interstitial H at the interfaces of Si3N4 on both polar surfaces of Al0.25Ga0.75N, 2.0 Å into the amorphous Si3N4 from interface 2, the N face, (000-1), of Al0.25Ga0.75N against Si3N4, bonded to 1 N at charge +1, bonded to 1 N at charge -1; r2SCAN meta-GGA (remark: one site in one model; shallow levels aren't counted; includes a wider rearrangement of the stack; the defect moves or rebonds away from this site; the H stays a proton, with its electrons on the stack's own atoms); equilibrium trap charge state with the Fermi level at Ev of Al0.25Ga0.75N 1 e; stable charge state at the CBM of Al0.25Ga0.75N -1 e